additional Mn atom in F-doped silica glass (SiOF) with 7% F, net charge +2, mean of per-cell minimum-energy sites by r²SCAN (remark: the glass is a bond-switching model) → Bader charge of Mn 1.60 e, net spin moment 5 μB